Computed values

Ba3Lu2O6 (I4/mmm) by GGA-PBEsol -> electron effective mass 1.14 m₀
ordered RuGe₀.₂₅Si₀.₇₅ (R3) by r²SCAN (remark: doubtful: the gap is so narrow that the bands may be inverted) -> harmonic average of the effective mass of holes over crystal directions 1.297 m₀